Calculated properties

When the Ca_Al–Cu_i complex in alpha-Al2O3 (R-3c) (charge +1, spin 1/2, about C1 symmetry, nucleus: Cu with 6 O at 1.86 to 2.03 Å and 2 Al at 2.23 to 2.27 Å, part of the defect and with the most spin) is calculated with r2SCAN on HSE06 geometries (remark: transition-metal guests' couplings missed their lab check; much of the isotropic part may be the PAW potential's error; the orbital term is left out, and may be large), the ⁶³Cu isotropic hyperfine constant is -170 MHz.